Q: What does r²SCAN give for Sn$_2$Te$_5$ (100) [C2/m] (17.5 Å film)?
A: The surface formation energy is 0.08 J m⁻².